DFT results

We ran r²SCAN+rVV10 on Ac2 Cs1 Cu1 Se4 (space group P2_1/m, monoclinic) and found that its magnetization M is 0.00 μ_B/atom.
When F2 O4 S1 Sr2 (space group I-42m, tetragonal) is calculated with DFT-r2SCAN, the magnetization M is 0.00 μ_B/atom.
When Al5 Cr1 H2 O10 (space group P1, triclinic) is calculated with r²SCAN+U, the magnetization M is 0.00 μ_B/atom.
We ran r²SCAN+rVV10 on CsNO2 (space group Cmcm) and found that its magnetization M is 0.00 μ_B/atom.
When reidite-type HfSiO4 is calculated with DFT-PBE, the magnetization M is 0.00 μ_B/atom.
When Hf1 O6 Sb1 Y1 (space group P-31c, trigonal) is calculated with DFT-PBE, the magnetization M is 0.00 μ_B/atom.
We ran r²SCAN+U on Cr2 F6 K1 (space group P2_1/c, monoclinic) (remark: the magnetic order is undecided) and found that its magnetization M is 0.78 μ_B/atom.
When In2 Pt3 (space group R-3m, rhombohedral) is calculated with DFT-r2SCAN, the magnetization M is 0.00 μ_B/atom.
When Sn1 Ti6 Zn1 (space group P-6m2, hexagonal) is calculated with DFT-r2SCAN, the magnetization M is 0.01 μ_B/atom.
When Lu2 Mn1 Pt2 (space group Cmce, orthorhombic) is calculated with DFT-r2SCAN, the magnetization M is 0.00 μ_B/atom.
When Ba3 H4 O9 Sn2 (space group C2/m, monoclinic) is calculated with r²SCAN+rVV10, the magnetization M is 0.00 μ_B/atom.
When Ca1 Ge2 Ni4 (space group I4/mcm, tetragonal) is calculated with DFT-r2SCAN, the magnetization M is 0.00 μ_B/atom.
When As (space group I41/amd) is calculated with DFT-PBE, the magnetization M is 0.00 μ_B/atom.
We ran r²SCAN+rVV10 on Cr1 F3 (space group I4_132, cubic) and found that its magnetization M is 0.75 μ_B/atom.
We ran r²SCANh on Ba1 O6 Pb2 Te1 (space group R-3, rhombohedral) and found that its magnetization M is 0.00 μ_B/atom.
We ran DFT-PBE on Te3 Zr1 (space group P2_1/m, monoclinic) and found that its magnetization M is 0.00 μ_B/atom.